Computed values

Hf4Ta3WSi4 in I-42m | PET-OMat-S (machine-learned potential) | elastic Debye temperature 284.3 K
HgZnSe2 in P6_3mc | HSE06 | calculated band gap 0.73 eV